{"formula": "Hf2 K1 O6 Sc1", "sg": "Amm2", "case": "under 10 GPa pressure", "xc": "DFT-PBEsol", "remark": "doubtful", "electron effective mass m* [m_e]": 2.60}
{"formula": "K6 S4 Zn1", "sg": "P63mc", "xc": "DFT-r2SCAN", "electron effective mass m* [m_e]": 0.41}
{"formula": "Hf1 O6 Sr2 Ti1", "sg": "Pmm2", "case": "+1.5% equibiaxial strain in (001)", "xc": "DFT-PBE", "electron effective mass m* [m_e]": 1.13}
{"formula": "Ga7 In1 S8", "sg": "P3m1", "xc": "PBE+D3(BJ)", "electron effective mass m* [m_e]": 0.19}
{"formula": "Al2 Ba1 O6 Ti1", "sg": "P4/mmm", "xc": "DFT-PBEsol", "electron effective mass m* [m_e]": 0.90}
{"formula": "Ga3AlP3Sb", "sg": "Pmm2", "case": "on the lattice of Ga3AlAs3Sb", "xc": "DFT (LDA)", "remark": "doubtful: the gap is so narrow that the bands may be inverted", "electron effective mass m* [m_e]": 0.04}
{"formula": "chalcopyrite CuAlS2", "sg": "I-42d", "case": "+4.5% uniaxial strain along [100]", "xc": "PW91", "electron effective mass m* [m_e]": 0.20, "lab value": "unstrained CuAlS2 (I-42d): electron mass 0.12 m_e (single crystal, exciton reflectivity analysis)"}
{"formula": "Ge1 N8 Si5", "sg": "Pm", "case": "-1% [010] uniaxial strain", "xc": "DFT-PBEsol", "electron effective mass m* [m_e]": 0.75}
{"formula": "tetragonal BaTiO3", "case": "under 7.5 GPa pressure", "xc": "MS2", "electron effective mass m* [m_e]": 0.62, "lab value": "BaTiO3 (P4mm) at ambient pressure: electron mass 6.5 m_e"}
{"formula": "cubic perovskite KMgF3", "sg": "Pm-3m", "xc": "DFT-PBEsol", "electron effective mass m* [m_e]": 0.51}
{"formula": "β-tridymite SiO2", "xc": "PBE+D3(BJ)", "electron effective mass m* [m_e]": 0.97, "lab value": "SiO2 (amorphous): electron mass 0.5 m_e (film, tunnelling effective mass, thermally grown thin oxide, Fowler-Nordheim tunnelling)"}
{"formula": "Nb1 O5 Ta1", "sg": "P2/m", "xc": "LAK", "remark": "doubtful", "electron effective mass m* [m_e]": 0.75}
{"formula": "Pb2ZrHfO6", "sg": "Pmm2", "case": "-2% biaxial strain in the (001) plane", "xc": "rSCAN", "electron effective mass m* [m_e]": 0.33}
{"formula": "La1 O7 Rb1 Ta2", "sg": "P4/mmm", "xc": "DFT-PBEsol", "electron effective mass m* [m_e]": 0.50}
{"formula": "BeZnSeTe", "sg": "P3m1", "xc": "PBEsol+U+SOC", "electron effective mass m* [m_e]": 0.19}
{"formula": "Cd1 Mg1 O4 Zn2", "sg": "P3m1", "case": "-1.5% equibiaxial strain in (0001)", "xc": "DFT-PBEsol", "electron effective mass m* [m_e]": 0.14}